Computed values

T1-phase sodium niobium oxide, ε_biax = -4.5% in the (001) plane by PBEsol -> conduction-band effective mass 0.43 m_e
Cu1 Hf2 in Fd-3m, no. 227 by r²SCAN -> calculated band gap 0.00 eV